{"formula": "surface reaction RuO4* → RuO3* + O* on the (110) face of CsCl-type RuSi with mixed Ru–Si termination and 7.2 preadsorbed CH3 per nm²", "case": "slab area 0.97 × 10⁻¹⁴ cm² per cell", "xc": "r²SCAN+rVV10//rev-vdW-DF2", "remark": "the same calculation in rev-vdW-DF2 missed its lab check on clean surfaces' barriers; the surface itself rearranges; an adsorbed state may be short-lived; no saddle, and the path may rise further", "forward barrier on the proposed reaction coordinate, measured from the adsorbed reactant [eV]": 0.32}